First-principles data

Compound & Space group & Method & Remark & Energy of mixing ΔE_mix (reference states: Ge₃Si₃N₈ and Zr₃Si₃N₈, both in space group Pm) [meV atom⁻¹] \\
\hline
ZrGe₂Si₃N₈ & Pm & PBE & doubtful: the cell and its end members may not have kept one structure & 39.00 \\